Crystal & Symmetry & Case & Theory & Mean density of states in a window of roughly ±0.2 eV centred on E$_F$ [states/eV per atom] \\
\hline
orthorhombic Zr$_2$NbLuH$_6$ & Amm2, #38 & external pressure of 1.5 GPa & DFT-PBE & 0.534 \\